First-principles data

## YScIn2N4 (space group P4mm)
PBEsol results
single-crystal elastic constant C33: 297.5 GPa
single-crystal elastic constant C44: 119.0 GPa
isotropic Poisson ratio (VRH): 0.247
polycrystalline longitudinal elastic wave velocity v$_{l}$: 6.869 km s⁻¹
speed of sound (shear waves, polycrystal): 3.984 km s⁻¹
θ$_{D}$ from elastic constants: 563.8 K

## Sr$_{2}$MnO$_{2}$Cl$_{2}$ (space group I4/mmm, #139), under uniaxial strain of +1.6% in the [001] direction
r²SCAN results
average transverse strain: -0.223 %

## Bi2InTe3SeCl (space group Cm)
PBEsol results
remark: doubtful
orientationally averaged effective hole mass (harmonic average): 0.323 mₑ

## Ga$_{5}$N$_{2}$As$_{3}$ (space group Imm2, #44)
PBEsol results
remark: without LO-TO splitting
top zone-centre optical mode: 606 cm⁻¹

## barium gadolinium tantalate (Ba$_{2}$GdTaO$_{6}$) (space group Fm$\bar{3}$m, #225), fixed Ba$_{2}$ScTaO$_{6}$ cell
r²SCAN results
largest atomic spin magnetic moment: 6.853 μ_B

## In3Sn (space group Pmmn)
r²SCAN results
remark: doubtful
calculated energy gap: 0.00 eV
lab value: In3Sn (I4/mmm): band gap = 0 eV (a metal, no gap)

## BaSr (space group P-6m2)
HSE06 results
volume: 62.7 Å³ per atom

## Al$_{2}$NP (space group R3m, #160), at 10 GPa
r²SCAN results
minimum optical phonon frequency ω$_{min}$ at the Γ point (imaginary modes negative): 156.7 cm⁻¹

## InGa2N3 (space group Imm2), +2% biaxial strain in the (100) plane
HSE06 results
calculated minimum direct energy gap: 1.599 eV

## GaAl$_{3}$N$_{3}$P (space group Amm2, #38)
PBEsol results
bulk modulus B$_{0}$: 150 GPa

## NbNiSi (niobium nickel silicide) (space group I4/mmm, #139)
MACE-MPA-0 (machine-learned potential) results
remark: without LO-TO splitting
top zone-centre optical mode: 339 cm⁻¹

## GaAlS$_{2}$Se (space group Cm, #8)
HSE12 results
speed of sound (shear waves, polycrystal): 2.562 km s⁻¹
θ$_{D}$ from elastic constants: 295.6 K

## CaZnAl (space group P-62m)
PET-MAD-S 1.6 (machine-learned potential) results
E$_{f}$: -0.33 eV atom⁻¹

## intermetallic Ti$_{2}$Ta$_{2}$Ru (space group I4/mmm, #139), fixed Ti$_{2}$Mo$_{2}$Ru cell
rev-vdW-DF2 results
density of states N(E) averaged over approximately E$_{F}$ ± 0.2 eV: 1.056 states/eV per atom

## Ni3S (space group Cmcm), +1.5% biaxial strain in the (001) plane
r2SCAN+rVV10 results
density of states N(E) averaged over approximately E$_{F}$ ± 0.2 eV: 0.880 states/eV per atom
total energy per atom referenced to zero strain: 3.351 meV per atom
⟨σ$_{∥}$⟩ (tension positive): 2.981 GPa

## SrGaAs (strontium gallium arsenide) (space group P3m1, #156)
AM05 results
calculated energy gap: 0.24 eV